{"compound": "In2GaN3", "space_group": "C2221", "system": "neutral Ga vacancy, 24-atom cell", "method": "PBEsol+SOC", "remark": "doubtful: the moment doesn't fit the electron count, so bands are partly filled on this k-mesh", "net spin moment of the cell [μB]": 2.894, "largest spin moment on one atom [μB]": 0.496, "largest orbital moment on one atom, in size [μB]": 0.001}
{"compound": "In2Pd4Ti3(10-10) surface", "space_group": "P-3m1, #164", "system": "3.8 Å film", "method": "r²SCAN", "mean distance to the nearest neighbour [Å]": 2.603, "distance between the film's outermost nuclei [Å]": 2.921, "shortest distance between two atoms [Å]": 2.355}
{"compound": "Pd2B", "space_group": "Pnnm, #58", "system": "C substituting for B (C_B), 1 in 8", "method": "WC", "density of states within about 0.4 eV of the Fermi level [states/eV per atom]": 0.271}
{"compound": "CuUGe", "space_group": "P-6m2, #187", "method": "GGA-PBEsol", "volume [Å³/atom]": 18.3}
{"compound": "RuNb3Ta2", "space_group": "Cmmm, #65", "method": "r²SCAN", "volume [Å³/atom]": 17.2}
{"compound": "Ni2RhSc4", "space_group": "R-3m, #166", "system": "neutral Ni self-interstitial (Ni_i), 28-atom cell, from the pure elements", "method": "r2SCAN+rVV10", "formation energy [eV]": -1.07}
{"compound": "InCuLa", "space_group": "P31m, #157", "method": "GGA-PBEsol", "density of states within about 0.4 eV of the Fermi level [states/eV per atom]": 0.654}
{"compound": "Zn2Ni3Hf(10-10) surface", "space_group": "P-3m1, #164", "system": "10.8 Å film", "method": "r²SCAN", "work function [eV]": 3.84}